First-principles data

CsTlTaCl6 (P3m1) was studied in DFT (PBEsol), where its bulk modulus K equals 11 GPa.